Calculated properties

Calculations on ThCaI4Br2 in #5 with r2SCAN+D4 yield a ΔE_mix vs. C2/m CaThI6 and C2/m CaThBr6 of 8.863 meV atom⁻¹.